Computed values

compound, space group, system, functional, remark, ³¹P principal hyperfine coupling constant (smallest in magnitude) [MHz], middle principal phosphorus-31 HFC value by magnitude [MHz], strongest principal phosphorus-31 hyperfine coupling [MHz]
cubic InP, F-43m, "pair made of a nitrogen atom occupying a phosphorus lattice site and hydrogen at an interstitial site, charge 0, spin 1/2, about C3v symmetry, nucleus: P with 4 In at 2.56 to 2.59 Å, 4.92 Å from the atom with the most spin, mean of 6 alike", DFT-HSE06, the isotropic part lacks core polarization, 4.52, 4.56, 9.75
alpha-quartz GeO2, -, "pair made of a hafnium atom occupying a germanium lattice site and a phosphorus atom occupying a germanium lattice site, charge 0, spin 1/2, about C1 symmetry, nucleus: P with 4 O at 1.53 to 1.56 Å, part of the defect, 3.55 Å from the atom with the most spin", DFT-HSE06, this charge is never the stable one; the isotropic part lacks core polarization, -2.57, -5.98, -7.56
wurtzite GaN, -, "pair made of an iron atom occupying a gallium lattice site and a phosphorus atom occupying a nitrogen lattice site, charge +1, spin 2, about C3v symmetry, nucleus: P with 1 Fe at 2.22 Å and 3 Ga at 2.26 Å, part of the defect, 2.22 Å from the atom with the most spin", DFT-HSE06, may be spin-contaminated; the isotropic part lacks core polarization, 29.4, 29.4, -47.7
zinc blende GaP, -, "pair made of a cadmium atom occupying a gallium lattice site and a cadmium atom occupying a gallium lattice site, charge -1, spin 1/2, about C2v symmetry, nucleus: P with 4 Ga at 2.35 to 2.36 Å, 3.74 Å from the atom with the most spin, mean of 4 alike", DFT-HSE06, the isotropic part lacks core polarization, -0.08, -0.28, 24.1